At the r²SCAN level, a (100)-oriented surface of tetragonal Fe₇Co (I4/mmm) (7.9 Å thick film) shows a mean distance to the nearest neighbour of 2.425 Å, a distance between the film's outermost nuclei of 6.200 Å and a shortest distance between two atoms of 2.367 Å. At the HSE level, a neutral Zn-on-Ti antisite in ZnTiN2 (I-42d) (40-atom cell) shows a computed widest gap near the Fermi level of 2.303 eV, a computed gap between filled and empty levels of 0.523 eV, a net spin moment of the cell of 2 μB and a largest spin moment on one atom of 0.310 μB. According to r²SCANh, monoclinic HgCN₂ (P2₁/c) has a computed widest gap near the Fermi level of 2.711 eV and a computed gap between filled and empty levels of 2.711 eV. According to HISS, a (112̄0)-oriented surface of hexagonal BaPtZn (P6̄m2) (8.8 Å thick film) has a work function of 2.72 eV. According to HSE, tetragonal PtB (I4/mmm) (remark: doubtful: it includes the strain energy of another functional's geometry) has a formation energy of -0.26 eV/atom. According to vdW-DF, a slab model of the (110) surface of LaYRuCu (with a thickness of about 7 Å) has a density of states within about 0.2 eV of the Fermi level of 0.711 states/eV per atom. According to HSE, a neutral rhodium-site vacancy in orthorhombic IrRh (Pmmn) (32-atom supercell, Ir-rich conditions) (remark: doubtful: it includes the strain energy of another functional's geometry) has a formation energy of 1.97 eV. According to r²SCAN, a neutral vanadium-site vacancy in tetragonal VPd₉Zn₂ (P4/mmm) (48-atom supercell) has a density of states within about 0.4 eV of the Fermi level of 0.888 states/eV per atom. According to B3LYP, In3Ga5P4As4 (Cm) has a computed band gap of 1.48 eV. According to AM05, iron on the cobalt site (site 3 of 5) in trigonal Ir₂Rh₃Co₅ (P3m1) (with 6.67% iron) has a density of states within about 0.4 eV of the Fermi level of 1.255 states/eV per atom, a spin polarisation near the Fermi level of -9.07 %, a net spin moment of the cell of 26.23 μB and a largest spin moment on one atom of 2.550 μB. According to PET-OMat-S (machine-learned potential), tellurium on the copper site in tetragonal CuO (P4₂/mmc) (1 of 16 replaced) has a substitution energy of 0.59 eV. At the PBEsol+SOC level, a freestanding sheet of rhombohedral Li₂IrCl₆ (R3̄) (1 layer thick) shows a largest spin moment on one atom of 0.200 μB and a largest orbital moment on one atom, in size of 0.344 μB. According to r²SCAN, monoclinic Ca₃MgMo₄O₁₆ (C2) has an energy of mixing from MgMoO4 and CaMoO4 in the P2/c structure of 39.98 meV/atom. At the HLE17 level, the (100) surface of RbNaO (P4/nmm) (8.1 Å film) shows an ionization potential of 2.49 eV. According to HISS, chlorine on the oxygen site in tetragonal ZrTi₂PdO (I4/mcm) (1 of 6 replaced) has a density of states within about 0.4 eV of the Fermi level of 0.576 states/eV per atom. According to HSE, tetragonal Fr₂AsCl₅ (I4mm) has a computed widest gap near the Fermi level of 4.232 eV and a computed gap between filled and empty levels of 4.232 eV. According to HSE, orthorhombic BaCaGe (Pnma) has a computed widest gap near the Fermi level of 0.680 eV and a computed gap between filled and empty levels of 0.680 eV. At the GGA-PBEsol level, monoclinic GaAl₂P₂Sb (Cm) (remark: without LO-TO splitting) shows a highest zone-center phonon of 434 cm-1. According to mBEEF, the (110) surface of VGeO4 (I41md) (6.6 Å film) (remark: doubtful: it includes the strain energy of another functional's geometry) has a surface energy of 0.94 J/m2. At the r²SCAN level, orthorhombic VMo₃ (Immm) shows a volume of 15.0 Å³/atom. According to r²SCAN+D3(BJ), monoclinic ordered Hf₀.₆Zr₀.₄Se₂ (C2/m) has a volume of 25.4 Å³/atom. According to WC, a neutral Zn interstitial in Mg3Cd3Zn2S8 (P-4) (32-atom cell, from the pure elements) (remark: doubtful: it includes the strain energy of another functional's geometry) has a formation energy of 2.61 eV. According to HSE, a (001)-oriented surface of tetragonal Ta₄Mo (I4/mmm) (8.2 Å thick film) (remark: doubtful: it includes the strain energy of another functional's geometry) has a surface energy of 3.02 J/m2. According to r²SCAN, tetragonal SrRhAl₄Si₂ (P4/mmm) has a density of states within about 0.4 eV of the Fermi level of 0.221 states/eV per atom. At the HSE level, a freestanding sheet of ordered Hf₀.₈Zr₀.₂S₀.₈Se₁.₂ shows an ionization potential of 6.39 eV. At the DFT-LDA level, orthorhombic LaCoRhPt₃ (Imma) (remark: not the ground state) shows a density of states within about 0.4 eV of the Fermi level of 1.119 states/eV per atom, a spin polarisation near the Fermi level of -24.41 % and a largest spin moment on one atom of 1.169 μB. At the HSE level, a (100)-oriented surface of monoclinic ZnSeF (C2) (6.8 Å thick film) shows a mean distance to the nearest neighbour of 2.070 Å, a distance between the film's outermost nuclei of 3.873 Å and a shortest distance between two atoms of 1.914 Å. According to HSE, triclinic ordered AgZnAl₀.₅Ga₀.₅Se₃ (P1) has a computed band gap of 1.31 eV. At the DFT-LDA level, chromium on the vanadium site in orthorhombic TaVO₅ (Pnma) (1 of 4 replaced) shows a computed widest gap near the Fermi level of 1.596 eV and a computed gap between filled and empty levels of 0.000 eV. At the SOGGA level, neutral antisite ruthenium on the cobalt sublattice in cubic MgRuCoSi (F4̄3m) (supercell size: 32 atoms, reference: pure elements) shows a formation energy of 0.24 eV. At the GGA-PBEsol level, a (112̄0)-oriented surface of rhombohedral ordered Mg₀.₂Hg₀.₄Zn₀.₄Te (R3m) (8.9 Å thick film) shows a surface energy of 0.24 J/m2. According to r²SCAN, sodium on the strontium site in tetragonal SrGeP₂ (I4̄2d) (1 of 8 replaced) has a lattice constant a of 6.951 Å, a lattice constant c of 7.935 Å, a mean distance from the doped site to its 4 nearest neighbours of 2.984 Å and a change in volume per atom of -1.425 %.